Calculated properties

r2SCAN+rVV10 run on CrTeBr (Pmmn) finished: modulus of rigidity = 20 GPa, modulus of elasticity = 49 GPa